Formula & Symmetry & System & Theory & Remark & m$_e$* [m0] \\
\hline
Zr$_2$HfSiC$_4$ & P3m1 & at a pressure of 5 GPa & r2SCAN & - & 0.53 \\
C$_2$H$_{10}$N$_2$Se$_5$ & P2$_1$2$_1$2 & - & vdW-DF2 & - & 1.42 \\
C$_2$H$_7$N$_3$O$_2$ & P$\bar{1}$ & - & r²SCAN+rVV10 & - & 3.16 \\
C$_{10}$H$_{16}$N$_2$S$_2$ & P$\bar{1}$ & at a pressure of 1 GPa & r²SCAN+D4 & doubtful & 2.36 \\
yttrium scandium indium nitride YSc$_2$InN$_4$ & P2/m & - & WC & - & 0.27 \\
BAlN2 & Pca21 & +3% biaxial strain in the (001) plane & TPSS & - & 0.66 \\
M'-YTaO4 & P2/c & +1.2% shear strain between [010] and [001] & optB88-vdW & - & 1.71 \\
double perovskite MoMgBa$_2$O$_6$ & - & - & PBEsol & - & 1.03 \\